Computed values

crystal, method, density [g/cm^3], mean NN distance [Å], lattice parameter along the a axis [Å], average distance from the C site to its 6 nearest neighbors [Å], observed
cubic VC, r2SCAN meta-GGA, 5.857, 2.074, 4.148, 2.074, "density 5.71 g/cm³ (cubic, theoretical (fully dense)), a = 4.165 Å (B1)"